DFT results

* tetragonal InLiO in P4/mmm, neutral indium-on-lithium antisite (In_Li), 24-atom cell, chemical potentials of the pure elements: PBEsol E_f 1.41 eV
* WSSe, neutral W vacancy in a sheet, 36-atom cell, from the pure elements: PBEsol E_f 6.21 eV